Computed values

Calculations on an ordered alloy with Mn on 1 of 8 Al sites in AlN (P63mc) (wurtzite structure, neutral Al7MnN8 cell of symmetry P3m1, in tension along [0001], other stresses relaxed) with r2SCAN (remark: not checked against measurements; earlier instabilities weren't tested) yield an ideal tensile strength (first maximum of the true stress) of 39.3 GPa, an engineering strain corresponding to the ideal tensile strength of 16.2 % and a solute-induced relative change in the host's ideal strength in tension of -8.0 %.

With HSE06, we obtain for an O atom (bonded to 2 Al at 1.69 to 1.73 Å with an angle of 153°; 5.3 Å into the amorphous Al2O3 from the interface) in a stack of amorphous Al₂O₃ capped with amorphous ZrO₂ (remark: one small model of the interface) an IAO atomic charge of oxygen in the electronic ground state of -0.94 e.

Calculations on the gas-phase reaction BCl2Br → BCl2 + Br with ωB97M(2)//PBE0-D3(BJ) (remark: not checked against measurements) yield a bond dissociation energy at 298 K (as an enthalpy) of 419.5 kJ/mol.

Calculations on Gd,F-codoped t-HfO₂ (P42/nmc) with 3.12% Gd on the cation sublattice and 1.56% F on the anion sublattice (stress-free, one quasi-random Hf31GdO63F cell) with LDA (remark: the same calculation in r2SCAN+rVV10 missed its lab check) yield an energy relative to the polar orthorhombic Pca2_1 phase of 65.2 meV per formula unit.

Calculations on an unsupported 6-cation-layer (100) slab cleaved from ferroelectric o-ZrO₂ (Pca21) (polar axis c, with 1 × (3 O replaced by 2 N) on each face per 26 Å² cell) with r2SCAN+rVV10 (remark: not checked against measurements) yield an average bond length in cation layer 1 from the surface with the higher vacuum level of 2.072 Å, an average bond length in cation layer 2 from the surface with the higher vacuum level of 2.135 Å, an average bond length in cation layer 3 from the surface with the higher vacuum level of 2.149 Å, an average bond length in cation layer 4 from the surface with the higher vacuum level of 2.149 Å, an average bond length in cation layer 5 from the surface with the higher vacuum level of 2.135 Å and an average bond length in cation layer 6 from the surface with the higher vacuum level of 2.072 Å.

Calculations on the removal of one surface atom as ZnF2(g) on rearranged form of fluorinated wurtzite ZnO(10-10), with F, after adsorbing 6.0 HF per nm² (1.34 nm² cell) with rev-vdW-DF2//r2SCAN+rVV10 (remark: not checked against measurements; a rebuilt layer, which a real surface needn't reach; an upper bound) yield a removal energy of the most easily removed site found, with surface species providing any ligands of 2.98 eV.

With PBEsol, we obtain for Pca2₁ ZrO₂ with 3.12% Ba on cation sites, compensated by vacancies on 1.56% of O sites ((001) film at -2% biaxial strain, one quasi-random Zr31BaO63 cell, single domain, axis 1 the long one and 3 along the polarization as counted from fluorite) (remark: not checked against measurements) an elastic modulus C44 of 82 GPa, an elastic modulus C55 of 88 GPa and an elastic modulus C66 of 124 GPa.

With r2SCAN+rVV10, we obtain for Pca2₁ Hf₀.₅Zr₀.₅O₂ with 6.25% La on cation sites, compensated by vacancies on 1.56% of O sites (stress-free, one quasi-random Hf15Zr15La2O63 cell, uniform polarization reversal with oxygen crossing the cation planes, through Pbcm) (remark: this method missed its lab check; real films switch at far lower fields) an intrinsic coercive field from the maximum slope of the switching path, forward of 16.5 MV/cm and a backward-switching intrinsic E_c, from the steepest gradient of the energy–polarization path of 15.7 MV/cm.